Calculated properties

Formula, Space group, Theory, Result, experiment
BiAgSrS3, "P2_1/m, No. 11", r²SCAN+rVV10, mean net atomic charge of Ag from Bader analysis 0.26 e; mean net atomic charge of Sr from Bader analysis 1.55 e; mean net atomic charge of Bi from Bader analysis 1.38 e; mean net atomic charge of S from Bader analysis -1.06 e, -
Pb2Tl2KRb, "P4mm, No. 99", DFT-r2SCAN, shortest Tl–Pb distance 3.26 Å; shortest K–Tl distance 3.63 Å; shortest Rb–Tl distance 3.67 Å, -
RbLiFeBr4, I-4, DFT-HSE06, magnitude of the largest Fe magnetic moment within atomic spheres 3.57 μB, -
ordered Hf0.2Zr0.8Ru, "P4/mmm, No. 123", DFT-r2SCAN, ε1 at 633 nm 5.0; imaginary part of the relative permittivity at 633 nm 24, -
In2Au4Ag3, "C2/m, No. 12", DFT-r2SCAN, CIELAB lightness L* 89; a* (CIELAB colour) 0.00; colour coordinate b* 7; C* value in CIELAB color space 7, -
GaPd5As, "P4/mmm, No. 123", DFT-r2SCAN, mean Pd Bader volume 16.3 Å3; mean Ga Bader volume 12.2 Å3; mean As Bader volume 14.3 Å3, -
CoMgSc4, "F-43m, No. 216", DFT-r2SCAN, shortest Sc–Co distance 2.58 Å; Mg–Mg nearest-neighbor distance 2.90 Å; shortest Sc–Mg distance 3.04 Å, -
Bi3FeMo2O12, C2/c, r²SCAN+U, convex hull distance ΔE_hull 0.0 meV atom⁻¹; ρ 7.11 g/cm³; formation energy E_f calculated with spin–orbit coupling (SOC) -1.658 eV per atom, "Bi3FeMo2O12 (phase not stated): density = 7.16 g/cm³ (monoclinic, Fe and Mo ordered, powder X-ray diffraction)"
AgLiAt2, "P3m1, No. 156", r²SCAN+rVV10 shifted to the HSE06 gap, calculated excess of the optical onset over the energy gap 0.03 eV; direct absorption edge (α = 10 μm⁻¹) 3.46 eV; direct contribution to the absorption coefficient at 589 nm 0.00 per μm; limiting efficiency of a 0.5-micrometre-thick solar cell based on the direct absorption spectrum 15.5 %, -
Ba2ScHfSe6, Fm-3m, r²SCAN+rVV10, reflectance at a wavelength of 450 nm 32 %; reflectance at a wavelength of 550 nm 28 %; reflectance at a wavelength of 633 nm 28 %; reflectance at a wavelength of 650 nm 27 %, -
IrCrO4, "Cmmm, No. 65", r²SCAN+U, Fermi-level DOS projected onto Cr 3d orbitals (per eV per Cr atom) 0.37; Fermi-level DOS projected onto Ir 5d orbitals (per eV per Ir atom) 0.76; Fermi-level DOS projected onto O 2p orbitals (per eV per O atom) 0.25, -
Ga3CuY, "I-4m2, No. 119", DFT-r2SCAN, volume 17.5 A^3/atom, -
C4H6Ag2F6O7S2, "P-1, No. 2", r²SCAN+rVV10, O 2p orbital occupancy per atom 4.8; normalized first moment of the occupied O 2p projected density of states about the VBM -4.23 eV; S 3p orbital occupancy per atom 1.4; normalized first moment of the occupied S 3p projected density of states about the VBM -7.09 eV; F 2p orbital occupancy per atom 5.1; normalized first moment of the occupied F 2p projected density of states about the VBM -6.45 eV, -
BiAc6O12, "R-3, No. 148", DFT-r2SCAN, electronic density of states N(EF) with SO coupling 0.60 per eV per atom, -
Cs2Li2CeSe4, C2/m, r²SCAN+rVV10, abs(CQ) for Li 0.048 MHz; highest-frequency Li NQR line 0.026 MHz; electric field gradient (EFG) Vzz at cerium nuclei 8.09 ×10²¹ V/m²; EFG asymmetry parameter η at the Ce site 0.27, -
Cr2MnRb3Cl9, "P-3m1, No. 164", DFT-HSE06, calculated minimum direct band gap 1.45 eV, -